Computed values

| Compound | Space group | Case | Functional | Remark | Result |
|---|---|---|---|---|---|
| decomposition of adsorbed CHC to adsorbed CH and adsorbed atomic carbon on Hf/N-terminated HfN(100) | - | - | RPBE//rev-vdW-DF2 | the program warned about an electronic state | E_TS − E_IS, with the adsorbed reactant as initial state 2.94 eV |
| antipolar orthorhombic (Pbca) ZrO2 with Ti on 12.5% of the cation sites | - | stress-free, one quasi-random Zr28Ti4O64 cell | r²SCAN+rVV10 | - | CN_eff(Ti) 6.4; mean Ti bond length 2.042 Å; CN_eff(Zr) 6.8; mean Zr bond length 2.144 Å; CN_eff(O) 3.4; mean O bond length 2.126 Å |
| HfZrO4 | Cmmm | Co on Zr's site | r²SCAN with HSE06 band edges | this method missed its lab check on levels | 0–0 transition energy for electron capture starting from charge state -1 3.22 eV; reorganisation energy λ for electron capture by a centre of charge -1 0.97 eV; average phonon energy for electron capture in charge state -1 68 meV; lower bound on the Huang–Rhys factor S for electron capture in charge state -1 14.3; classical NMP barrier (e⁻ capture, initial charge state -1) 1.30 eV; PL FWHM (300 K, electron capture, initial charge -1) 0.65 eV |
| clean (100) surface of silicon with p(2×2) ordering of buckled dimers | - | N atom (in C4H13N2Si; bonded to 2 C and Si, and to Si of the surface) of reacted SiH(NMe2)3 (split into C4H13N2Si (on Si) and C2H6N (on Si)), surface concentration Γ = 0.85 nm⁻² | r²SCAN ΔSCF on r²SCAN+rVV10 geometries | not checked against measurements; other products may be lower | shift in nitrogen 1s binding energy from that of nitrogen bonded to 2 C and Si in tris(dimethylamino)silane vapour 1.49 eV; N 1s BE shift (initial-state only, vs. N bound to 2 C and Si in (Me2N)3SiH gas) 3.71 eV; final-state (screening) part of the N 1s shift (relative to N bonded to 2 C and Si in gaseous SiH(NMe2)3) -2.22 eV |
| gas-phase dissociation Ru(allyl)I(CO)⁻ → Ru(allyl)I⁻ + CO | - | - | ωB97M-V//ωB97X-D3(BJ) | not checked against measurements; far from the other functionals | reaction energy for dissociation at 0 K 1.86 eV |
| α-cristobalite SiO2(101) surface with 4.9 single silanol groups per nm² | - | Cl atom (bonded to B; accepting an H bond from O; one of 2 alike) of intact adsorbed BCl3, surface concentration Γ = 0.61 nm⁻² | r²SCAN on r²SCAN+rVV10 geometries | - | Bader charge on Cl in the ground state -0.70 e; q_Bader(Cl) with the core hole (hole charge included) 0.05 e; Bader electrons gained by the adsorbate upon core-hole creation (overestimates the charge transfer) 0.10 |
| Cr adatom on free-standing 1H-phase MoS2 monolayer with three missing S columns about a single ring | - | - | r²SCAN+rVV10 | not checked against measurements; assumes that the spin changes freely; leaving the opening costs more | cross-layer diffusion barrier starting at the landing site 1.40 eV |
| reaction Ti(N(CH3)2)3(Cp)* + H* → Ti(N(CH3)2)3* + CpH* on Si-terminated C54-TiSi2(111) | - | - | RPBE//rev-vdW-DF2 | the saddle is only one stage's, and another may be higher; DFT didn't follow the whole path | ΔE‡ from the separately adsorbed reactants 1.96 eV |
| gas-phase reaction MoOF4 + Si(NH2)(OSiH3)3 → Mo(NHSi(OSiH3)3)(OH)F4 | - | second reactant: a molecular model of an amino group on oxide; surface modeled: silicon oxynitride | ωB97X-D3(BJ) | - | distance in the product between the formerly bonded H and N atoms 2.70 Å; Mayer bond order between the formerly bonded H and N atoms in the product 0.00; newly formed Mo–N bond distance in the product 1.94 Å; MBO of the newly formed Mo–N bond in the product 1.15; newly formed H–O bond distance in the product 0.98 Å; MBO of the newly formed H–O bond in the product 0.90 |
| β-Si3N4(0001) with 6.0 NH2/nm² and 6.0 NH/nm² | - | band of the rock of NH2 bonded to Si (2 modes per cell) at the reacting site before the step N-H* + SiMe2(NMe2)2 → N-SiMe2(NMe2)* + HNMe2, slab model with a cell area of 1.5 nm² | DFT (PBEsol) | such values missed their lab check in r2SCAN+rVV10; less sure, as it couples to atoms that were held | intensity-weighted band center in the harmonic approximation 882 cm^-1 |
| Al(Hf) substitutional point defect at the 180° domain wall with (110) wall plane in FE orthorhombic Pca2_1 HfO2 | - | with the tetragonal pattern reversed and the polar layers in register, charge -1, defect at (0, 0, 0) of the non-polar parent's cell, one defect per 73 Å² of wall, wall moving with oxygen crossing the cation plane | LDA on r²SCAN+rVV10 geometries | not checked against measurements; depends on the cell's width; a lower path may be missing; uncorrected for its images' field, which can attract the wall | activation energy of the single wall step that crosses the defect, taken in the easier direction 0.236 eV; activation energy for the domain wall to step through the defect (harder direction) 0.370 eV; highest overall energy barrier for domain-wall motion past the defect in the easier direction 0.382 eV; E_a for domain-wall motion past the defect (overall, hard direction) 0.440 eV |
| wurtzite ZnO(0001), hydroxylated (5.6 bridging OH nm⁻²), after HF uptake of 7.4 nm⁻² | - | in-plane supercell area: 1.08 nm2 | r²SCAN+rVV10 | a rebuilt layer, which a real surface needn't reach; the polar slab has an unscreened field | mean Bader charge before modification of surface Zn bonded to 2 F of the added atoms 1.32 e; ⟨q_Bader⟩ after modification, surface Zn coordinated by 2 added F 1.38 e; initial mean bond distance to back-bonded O neighbors, intact bonds, for surface Zn that takes up 2 added F 2.045 Å; avg. Zn-O back bond length, modified surface, intact bonds, surface Zn with 2 added F 2.021 Å |